{"formula": "amorphous multicomponent oxide with In, Ga and Zn cations in a mole ratio of 10:1:1", "case": "In atom (neighbours O at 2.04, 2.07, 2.10 and 2.31 Å; H at 1.89 Å; nearest metal In at 3.19 Å; 1.89 Å from the defect) at an O vacancy holding two H (charge 0; as two H on metals; the missing O was bonded to 2 In, 1 Ga and 1 Zn; nearest metals Ga at 2.2 Å, Zn at 2.2 Å, In at 2.2 Å, In at 2.3 Å and In at 3.6 Å)", "xc": "r²SCAN ΔSCF", "remark": "not checked against measurements; a learned potential made the glass", "core-level In 3d binding-energy shift (relative to its element's mean in the defect-free film) [eV]": -0.23}
{"formula": "InGaZnO4 (amorphous, low density, 5.53 g/cm³)", "case": "In atom (neighbours O at 2.07, 2.10, 2.13, 2.21 and 2.23 Å; nearest metal Ga at 3.09 Å), quenched structure 4, no defects", "xc": "HSE06 ΔSCF on r²SCAN geometries", "remark": "not checked against measurements; a learned potential made the glass", "core-level In 3d binding-energy shift (relative to its element's mean in the defect-free film) [eV]": -0.06}
{"formula": "a-InZnO (In:Zn = 1:1)", "case": "In atom (with a share of the trapped electrons; neighbours O at 2.16, 2.17 and 2.17 Å; nearest metal In at 2.93 Å; 3.91 Å from the defect) at interstitial H (charge -1; as a hydroxyl; nearest metals Zn at 2.5 Å, Zn at 2.5 Å, Zn at 2.6 Å, In at 2.6 Å and In at 2.6 Å)", "xc": "LAK ΔSCF on r²SCAN geometries", "remark": "not checked against measurements; a learned potential made the glass; metals trap two of the electrons, and in HSE06 such forms are almost never as stable as charge +1; without the cell's charged background, about 0.2 eV higher per unit of positive charge", "core-level In 3d binding-energy shift (relative to its element's mean in the defect-free film) [eV]": -0.10}
{"formula": "amorphous HfO2 on amorphous InGaZnO4", "case": "In atom (bonded to 5 O at 2.08 to 2.18 Å; 2.6 Å from the defect's centre; 4.5 Å into the amorphous InGaZnO4 from the interface) at an O vacancy (charge 0; 5.2 Å into the amorphous InGaZnO4 from the interface) in a stack", "xc": "r²SCAN ΔSCF on HSE06 geometries", "remark": "atoms' shifts narrowly missed their lab check; one small model of the interface", "core-level In 3d binding-energy shift (relative to the same atom without the defect) [eV]": 0.24}
{"formula": "bixbyite In2O3", "sg": "Ia-3, no. 206", "case": "Se_O, charge 0, atom: In with 5 O at 2.08 to 2.24 Å and 1 Se at 2.49 Å, 2.5 Å from the defect", "xc": "PBEsol ΔSCF on r²SCAN geometries", "remark": "such values missed their lab check, which had only other elements", "core-level In 3d binding-energy shift (relative to the same site in the perfect crystal) [eV]": 0.14, "core-level In 3d binding-energy shift (relative to the mean over In's sites in the perfect crystal) [eV]": 0.10}
{"formula": "amorphous In-Ga oxide (In:Ga = 3:1)", "case": "In atom (with a share of the trapped electrons; neighbours O at 2.12, 2.14, 2.16 and 2.27 Å; nearest metal In at 2.86 Å; 4.28 Å from the defect) at interstitial H (charge -1; as a hydroxyl; nearest metals Ga at 2.4 Å, Ga at 2.5 Å, In at 2.7 Å, Ga at 2.8 Å and In at 3.0 Å)", "xc": "HSE06 ΔSCF on r²SCAN geometries", "remark": "not checked against measurements; a learned potential made the glass; it may ionize in a larger cell; metals trap two of the electrons, and in HSE06 such forms are almost never as stable as charge +1; includes a lasting rearrangement of the glass; without the cell's charged background, about 0.2 eV higher per unit of positive charge", "core-level In 3d binding-energy shift (relative to its element's mean in the defect-free film) [eV]": -0.22}
{"formula": "amorphous multicomponent oxide with In, Ga and Zn cations in a mole ratio of 3:1:1", "case": "In atom (with a share of the trapped electrons; neighbours O at 2.16, 2.19, 2.29 and 2.33 Å; nearest metal In at 2.81 Å; 3.61 Å from the defect) at interstitial H (charge -1; as a hydroxyl; nearest metals In at 2.5 Å, Zn at 2.7 Å, In at 2.7 Å, In at 2.8 Å and In at 3.1 Å)", "xc": "LAK ΔSCF on r²SCAN geometries", "remark": "not checked against measurements; a learned potential made the glass; it may ionize in a larger cell; metals trap two of the electrons, and in HSE06 such forms are almost never as stable as charge +1; includes a lasting rearrangement of the glass; without the cell's charged background, about 0.2 eV higher per unit of positive charge", "core-level In 3d binding-energy shift (relative to its element's mean in the defect-free film) [eV]": -0.50}
{"formula": "amorphous multicomponent oxide with In, Ga and Zn cations in a mole ratio of 2:1:1", "case": "In atom (neighbours O at 1.97, 2.04, 2.07 and 2.23 Å; nearest metal In at 3.16 Å; 2.47 Å from the defect) at an O vacancy (charge +2; the missing O was bonded to 2 In and 1 Zn; nearest metals In at 2.5 Å, In at 2.5 Å, Zn at 2.6 Å, Ga at 2.7 Å and Ga at 3.4 Å)", "xc": "HSE06 ΔSCF on r²SCAN geometries", "remark": "not checked against measurements; a learned potential made the glass; without the cell's charged background, about 0.2 eV higher per unit of positive charge", "core-level In 3d binding-energy shift (relative to its element's mean in the defect-free film) [eV]": 0.55}
{"formula": "non-crystalline HfO2 layer over a non-crystalline InGa3Zn2O8 underlayer", "case": "In atom (bonded to 3 O at 2.11 to 2.24 Å and 1 Zn at 2.76 Å; 1.6 Å from the defect's centre; 1.4 Å into the amorphous InGa3Zn2O8 from the interface) at an O vacancy (charge 0; 2.5 Å into the amorphous InGa3Zn2O8 from the interface) in a stack", "xc": "HSE06 ΔSCF", "remark": "atoms' shifts narrowly missed their lab check; one small model of the interface", "core-level In 3d binding-energy shift (relative to the same atom without the defect) [eV]": 0.16}
{"formula": "amorphous multicomponent oxide with In, Ga and Zn cations in a mole ratio of 4:2:3", "case": "In atom (neighbours O at 2.05, 2.12, 2.15, 2.17 and 2.25 Å; nearest metal Zn at 3.12 Å), quenched structure 6, no defects", "xc": "r²SCAN ΔSCF", "remark": "not checked against measurements; a learned potential made the glass", "core-level In 3d binding-energy shift (relative to its element's mean in the defect-free film) [eV]": 0.17}
{"formula": "zinc-blende InP", "sg": "F-43m, no. 216", "case": "V_P-V_In pair, charge 0, atom: In with 3 P at 2.49 to 2.52 Å, 3.1 Å from the defect", "xc": "PBEsol ΔSCF on r²SCAN geometries", "remark": "such values missed their lab check, which had only other elements; one k-point can split like atoms by about 0.3 eV; less sure, as charge may have moved towards the hole", "core-level In 3d binding-energy shift (relative to the perfect crystal) [eV]": 0.62}
{"formula": "amorphous multicomponent oxide with In, Ga and Zn cations in a mole ratio of 5:1:3", "case": "In atom (neighbours O at 2.11, 2.14, 2.15, 2.17 and 2.18 Å; nearest metal Ga at 3.17 Å; 2.36 Å from the defect) at an O vacancy (charge +2; the missing O was bonded to 4 In; nearest metals In at 2.1 Å, In at 2.4 Å, In at 2.5 Å, In at 2.6 Å and Zn at 3.7 Å)", "xc": "HSE06 ΔSCF on r²SCAN geometries", "remark": "not checked against measurements; a learned potential made the glass; without the cell's charged background, about 0.2 eV higher per unit of positive charge", "core-level In 3d binding-energy shift (relative to its element's mean in the defect-free film) [eV]": 0.38}